Simulation summary

Crystal & Space group & System & Method & Remark & Ionization energy [eV] \\
\hline
Sc$_3$AlN$_4$ (0 1 0) & C2/m, no. 12 & 4.7 Å film & DFT-PBE & - & 3.6 \\
GeSb2SeTe3 & - & neutral Te-on-Se antisite in a sheet, 28-atom cell & DFT-PBEsol & doubtful & 4.4 \\